Calculated properties

Within r²SCAN + SOC, C9H14AgN3O5 (P-1) is found to have an energy separation of the spin-split valence bands of 0.00 meV, a linear spin-splitting coefficient for holes of 0.00 eV Å, a SOC-induced conduction-band spin splitting of 0.00 meV and a CB spin-splitting coefficient α of 0.00 eV Å. Within r²SCAN + SOC, PSe (P2_1/c, no. 14) is found to have an energy separation of the spin-split valence bands of 0.00 meV, a linear spin-splitting coefficient for holes of 0.00 eV Å, a SOC-induced conduction-band spin splitting of 0.00 meV and a CB spin-splitting coefficient α of 0.00 eV Å.